Simulation summary

Compound & Space group & System & Theory & Result \\
\hline
Ta$_{4}$W$_{5}$ & I4/mmm & (101) face, 6.1 Å thick film & PET-OMAD-S (machine-learned potential) & surface energy γ 3.48 J/m² \\
MoAl$_{5}$ & C2/c & $\mathrm{Re_{Mo}}$, substituted fraction x = 1/6 & r2SCAN & DOS near E$_{F}$ (about ±0.4 eV) 0.276 states/eV per atom \\